Computed values

With r2SCAN+D3(BJ), we obtain for Zr2TiS6 (C2/m) an E_form of -1.8 eV per atom. With PBEsol+DMFT, we obtain for a 2D slab of V3Te2 (I4/mmm) (3 layers) a maximum dynamically screened moment of a d shell in the paramagnetic state of 0.249 μ_B, a maximum instantaneous local moment of a d shell of 1.937 μ_B and a mass enhancement factor of 1.300.